First-principles data

Within SCAN, AsCs2K2Mg4Sb3 [I4mm] is found to have an electron band mass of 0.18 m_0.

Within HSE06+D3(BJ), Si6H16O4P2 [P-1] (remark: doubtful) is found to have an electron band mass of 0.69 m_0.

Within r²SCAN+D3(BJ), tungsten disulfide [P-6m2] (under biaxial strain of +0.75% in the (0001) plane) (remark: doubtful) is found to have an electron band mass of 0.43 m_0.

Within r²SCAN, ordered Na0.75Li0.25Se [Amm2] (remark: doubtful) is found to have an electron band mass of 0.61 m_0.

CsSrBi [P4/nmm] was studied in HSE, where its electron band mass equals 0.18 m_0.

K2HgTiSe4 [I-42m] was studied in HSE12, where its electron band mass equals 3.74 m_0.

Within r²SCAN+D3(BJ), BrC5Cl2I2N [P2_1/c] (remark: doubtful) is found to have an electron band mass of 1.03 m_0.

Within r²SCAN, a free-standing 2D crystal of ordered ZrS1.5Se0.5 is found to have an electron band mass of 0.49 m_0.

C13H10N4S5 [C2] was studied in r²SCAN+D3(BJ) (remark: doubtful), where its electron band mass equals 2.95 m_0.

Within HSEsol, C8H9NSe [P-1] (under biaxial strain of -0.75% in the (001) plane) is found to have an electron band mass of 1.50 m_0.

C10H18Br2N4S2Sn [P-1] was studied in r²SCAN+rVV10 (remark: doubtful: the cell's symmetry or starting geometry may have kept it from a lower structure), where its electron band mass equals 3.32 m_0.

Within rev-vdW-DF2, Al2S3Te2 [C2/m] (using the Ga2Te2S3 cell parameters) (remark: doubtful: two programs disagree under rev-vdW-DF2) is found to have an electron band mass of 0.56 m_0.

Y2SnTe4 [Cm] (at 0.5 GPa) was studied in HSE, where its electron band mass equals 0.34 m_0.

F6GeTe [R-3] was studied in GGA-PBEsol, where its electron band mass equals 0.32 m_0.

S [P3221] (at 1.5 GPa) was studied in PBEsol+D3(BJ), where its electron band mass equals 0.60 m_0.

HfSn4Se10 [P-3m1] was studied in rev-vdW-DF2, where its electron band mass equals 0.39 m_0.